First-principles data

GGA-PBEsol predicts that V2MoAl (Ama2) has a DOS within ~0.4 eV of EF of 1.150 states/eV per atom. r²SCAN predicts that a neutral In-on-Mg antisite in MgTi4InC2 (P-6m2) (32-atom cell, from the pure elements) has a defect formation energy of -1.19 eV. HSE gives a (100) slab of Hf2PdSi2 (C2/m) (13.4 Å film) an electron work function of 4.09 eV. HSE gives a neutral O vacancy in Ag2HgO4 (I41/a) (28-atom cell) a calculated widest DOS gap near the Fermi level EF of 0.527 eV and a calculated occupied-unoccupied gap of 0.527 eV. GGA-PBEsol predicts that a (0001) slab of BaAu3Bi3 (P6_3/m) (7.2 Å film) has an electron affinity χ of 3.75 eV. GGA-PBEsol predicts that a (101) slab of GdCo2B2 (I4/mmm) (9.9 Å film) has an electron work function of 4.85 eV. GGA-PBEsol gives a (11-20) film of LaFe2Si (about 8 Å thick (on the ordered crystal's own axes), with Mn for the outermost Fe) an electron work function of 3.75 eV. rVV10 predicts that La2PtSn2 (C2/m) (remark: doubtful: it includes the strain energy of another functional's geometry) has a formation enthalpy of -0.91 eV/atom. r²SCAN predicts that a neutral gallium vacancy defect (Va_Ga) in V6IrGa (Pm-3) (32-atom cell, from the pure elements) has a defect formation energy of 4.15 eV. r2SCAN-L predicts that molybdenum substituting for tin (MoSn) in L12 Pd3Sn (1 in 8) (remark: doubtful: the moment doesn't fit the electron count, so bands are partly filled on this k-mesh) has a calculated occupied-unoccupied gap of 0.000 eV. HSE gives MgPdF4 (Cmmm) (remark: doubtful) a calculated band gap of 1.00 eV. HSE gives LaGa6 (P4/nbm) (remark: doubtful) a DOS within ~0.4 eV of EF of 0.102 states/eV per atom. r2SCAN+SOC predicts that a (010) slab of La2PtGa (P2_1/m) (8.6 Å film) has a calculated band gap of 0.00 eV. Measurements on bulk Sc2Se3 (Fddd) find a band gap of 2.13 eV. HSE predicts that a (010) slab of Sc2Se3 (Fddd) (10.7 Å film) has a calculated band gap of 1.76 eV. PET-MAD-S 1.6+D3(BJ) (machine-learned potential) predicts that SrYSe2F (P4/nmm) has a bulk modulus B of 56 GPa. r2SCAN+rVV10 gives a 2D sheet of Ge2O3 (R-3) (2 layers) an orientationally averaged effective hole mass (harmonic average) of 1.485 m0.